When CsPCl<sub>6</sub> (No. 216) is calculated with HSE06, the calculated energy gap is 3.26 eV.
We ran vdW-DF2 on KAgH<sub>3</sub> (No. 139) and found that its min. optical phonon freq. at Γ (imag. as negative) is 64.06 cm^-1.